DFT results

We ran rev-vdW-DF2 on hexagonal tungsten ditelluride in P-6m2 and found that its atomic volume is 26.0 Å³/atom.

When rhombohedral intermetallic Sc<sub>4</sub>AgNi<sub>2</sub>Zn in R-3m is calculated with r²SCAN-L, the density of states N(E) averaged over approximately E<sub>F</sub> ± 0.2 eV is 0.744 states/eV per atom.

When HfSTe in F-43m is calculated with AM05, the atomic volume is 27.0 Å³/atom.

We ran MGGAC on cubic rubidium potassium zinc telluride RbKZnTe in F-43m and found that its hole effective mass m<sub>h</sub>* harmonically averaged over directions is 0.526 mₑ.

When RuNi5Si6 in Pmm2 is calculated with DFT (r2SCAN), the density of states N(E) averaged over approximately E<sub>F</sub> ± 0.4 eV is 0.255 states/eV per atom, the isotropic shear modulus μ (Hill approximation) is 94.05 GPa, the Hill-averaged Young's modulus is 243.6 GPa, the Poisson's ratio ν<sub>H</sub> in the Hill approximation is 0.295, the polycrystalline P-wave velocity is 6.950 km s⁻¹ and the shear sound speed (polycrystalline) is 3.749 km s⁻¹.

We ran optB88-vdW on 6H-zinc sulfide and found that its calculated band-gap energy is 2.02 eV. Experiment gives it a band gap of 3.84 eV (6H).

When tetragonal intermetallic Nb<sub>2</sub>Co<sub>2</sub>GaBi in I-42d is calculated with HSE12s, the K<sub>0</sub> is 176 GPa.

When tetragonal intermetallic Mn<sub>3</sub>FePd<sub>4</sub> in P4/mmm is calculated with rVV10 (remark: not the ground state), the density of states N(E) averaged over approximately E<sub>F</sub> ± 0.2 eV is 0.655 states/eV per atom, the spin polarization near the Fermi level is -55.68 %, the isotropic shear modulus μ (Hill approximation) is 53.39 GPa, the Hill-averaged Young's modulus is 142.0 GPa, the elastic stiffness constant C<sub>11</sub> is 207.6 GPa and the elastic stiffness constant C<sub>12</sub> is 72.98 GPa.

We ran DFT (r2SCAN) on Co3In2B2 in Cmmm (remark: doubtful) and found that its isotropic shear modulus μ (Hill approximation) is 57.44 GPa, its Hill-averaged Young's modulus is 152.0 GPa, its Poisson's ratio ν<sub>H</sub> in the Hill approximation is 0.323, its polycrystalline P-wave velocity is 5.074 km s⁻¹, its shear sound speed (polycrystalline) is 2.593 km s⁻¹ and its Debye temperature from elastic wave velocities is 379.0 K.

When W4SeTe7 in Pm (+2.4% uniaxial strain along [100]) is calculated with HSE06@PBE, the calculated smallest valence-to-conduction band gap at the same k-point is 1.120 eV.

We ran GW (G0W0@r²SCAN) on tetragonal zirconium germanate in P4/nbm and found that its calculated smallest valence-to-conduction band gap at the same k-point is 5.594 eV.

We ran AM05 on orthorhombic gallium antimonate in Pnc2 (remark: doubtful) and found that its electron effective mass m* is 0.19 mₑ.

When orthorhombic hafnium zirconium nickel silicide HfZrNi<sub>4</sub>Si<sub>4</sub> in Cmmm is calculated with DFT-PBEsol, the density of states N(E) averaged over approximately E<sub>F</sub> ± 0.2 eV is 0.588 states/eV per atom.

We ran DFT (r2SCAN) on trigonal scandium bismuth oxide ScBiO<sub>3</sub> in P-3m1 and found that its mass density is 7.558 g/cm3, its average distance from each atom to its closest neighbor is 2.232 Å, its cell parameter a is 3.591 Å, its c lattice constant is 11.88 Å and its Sc-site bond length averaged over the 4 nearest neighbours is 2.122 Å.

When tetragonal intermetallic CoRu<sub>3</sub>Cu<sub>4</sub> in P4mm is calculated with DFT-PBEsol (remark: doubtful: two programs disagree under PBEsol), the extinction coefficient k at 589 nm is 5.205 and the extinction coefficient k at 193 nm is 1.966.

When orthorhombic barium silver gallium oxide Ba<sub>4</sub>AgGaO<sub>6</sub> in Cmcm (at 20 GPa) is calculated with optB88-vdW, the calculated band-gap energy is 2.10 eV.

We ran rMS-RPBEl on tetragonal intermetallic Y<sub>2</sub>Pb in P4/nmm and found that its atomic volume is 30.2 Å³/atom.

When WMo2Pt in Amm2 is calculated with PET-MAD-S 1.6 (machine-learned potential), the isotropic shear modulus μ (Hill approximation) is 89.99 GPa, the Hill-averaged Young's modulus is 240.7 GPa, the Poisson's ratio ν<sub>H</sub> in the Hill approximation is 0.338, the polycrystalline P-wave velocity is 4.909 km s⁻¹, the shear sound speed (polycrystalline) is 2.431 km s⁻¹ and the Debye temperature from elastic wave velocities is 325.4 K.

We ran PBEsol+DMFT on SrNiPtSn2 in P4/nmm and found that its largest persistent d-electron local moment in the paramagnet is 0.074 μ_B, its maximum short-time (τ = 0) d-shell moment is 0.945 μ_B and its effective mass enhancement is 1.134.

When Np2Te5 in P42/nmc (+0.5% uniaxial strain along [110]) is calculated with PET-OMat-S (machine-learned potential), the atomic volume is 29.6 Å³/atom.

We ran hybrid DFT (HSE06) on monoclinic yttrium tungsten nitride YWN<sub>3</sub> in C2/m and found that its E<sub>form</sub> is -1.02 eV/atom.

We ran DFT (r2SCAN) on triclinic FO<sub>4</sub>RbSe in P-1 (remark: doubtful: it includes the strain energy of another functional's geometry) and found that its E<sub>form</sub> is -0.95 eV/atom.

When triclinic C<sub>14</sub>H<sub>16</sub>Cl<sub>2</sub>N<sub>2</sub>O<sub>6</sub> in P-1 (at 1 GPa) is calculated with optPBE-vdW, the calculated smallest valence-to-conduction band gap at the same k-point is 1.459 eV.

When rhombohedral Cd<sub>3</sub>HgS<sub>2</sub>Te<sub>2</sub> in R3m is calculated with DFT-PBEsol, the isotropic shear modulus μ (Hill approximation) is 14.45 GPa, the Hill-averaged Young's modulus is 39.42 GPa, the elastic stiffness constant C<sub>11</sub> is 71.97 GPa, the elastic stiffness constant C<sub>12</sub> is 37.48 GPa, the elastic stiffness constant C<sub>13</sub> is 34.15 GPa and the elastic stiffness constant C<sub>33</sub> is 79.56 GPa.

When rhombohedral Al<sub>3</sub>GaP<sub>3</sub>Sb in R3m is calculated with DFT (LDA), the hole effective mass m<sub>h</sub>* harmonically averaged over directions is 0.258 mₑ, the isotropic shear modulus μ (Hill approximation) is 44.80 GPa, the Hill-averaged Young's modulus is 112.9 GPa, the elastic stiffness constant C<sub>11</sub> is 145.3 GPa and the elastic stiffness constant C<sub>12</sub> is 48.13 GPa.

We ran HISS on monoclinic C<sub>10</sub>H<sub>9</sub>NO<sub>2</sub> in P2<sub>1</sub> and found that its calculated smallest valence-to-conduction band gap at the same k-point is 4.612 eV.

When AgCu2Al4 in R-3m (at 8 GPa) is calculated with DFT (r2SCAN), the density of states N(E) averaged over approximately E<sub>F</sub> ± 0.2 eV is 0.254 states/eV per atom.

We ran PET-OMat-S (machine-learned potential) on trigonal hafnium tantalum vanadium carbide Hf<sub>5</sub>TaVC<sub>3</sub> in P3m1 (at 3 GPa) and found that its atomic volume is 15.8 Å³/atom.

We ran DFT-PBEsol on monoclinic strontium manganese chloride SrMnCl<sub>4</sub> in P2/m and found that its largest atomic spin magnetic moment is 4.345 μ_B.

When cubic tin dioxide in Fd-3m (-1.2% uniaxial strain along [110]) is calculated with DFT-PBEsol, the strain-induced change in total energy is 1.041 meV per atom and the stress along the uniaxial loading direction (positive for tension) is -1.721 GPa.

When rhombohedral bismuth indium iron oxide BiIn<sub>2</sub>FeO<sub>6</sub> in R3 is calculated with r²SCANh (remark: not the ground state), the net spin moment is 0.50 Bohr magnetons per atom.

We ran DFT-PBEsol on LaRuOsSi2 in I-4m2 and found that its E<sub>form</sub> is -0.80 eV/atom.